Calculated properties

[GGA-PBEsol] W₃Ge₂Si₄(010) slab [C2/m], 9.2 Å thick layer: vacuum work function = 4.52 eV
[GGA-PBEsol] ScInGa₂O₆ [P-3m1]: theoretical min. direct gap = 2.359 eV
[GGA-PBE] K₄OI₂(100) slab [I4/mmm], 13.4 Å thick layer: surface energy σ = 0.17 J/m2
[DFT-LDA] NiAs-type chromium monotelluride(10-10) slab, 14.0 Å thick layer (remark: doubtful: it includes the strain energy of another functional's geometry): surface energy σ = 0.78 J/m2
[GGA-PBEsol] AuInSe₂ [R3m], neutral Au-on-In antisite, 28-site supercell: density of states N(E) averaged over approximately EF ± 0.4 eV = 0.193 states/eV per atom
[GGA-PBEsol] WCrB₈ [C2/m]: density of states N(E) averaged over approximately EF ± 0.4 eV = 0.123 states/eV per atom
[MACE-MPA-0 (machine-learned potential)] Au₂AgPd(11-20) slab [P-6m2], 7.2 Å thick layer: surface energy σ = 1.02 J/m2
[SevenNet-0+D3(BJ) (machine-learned potential)] Ba₂AlSbO₆ [P4/mmm], neutral O vacancy (next to 1 Al and 1 Sb), relative to the pure elements, supercell of 30 atoms: ΔEf = 3.21 eV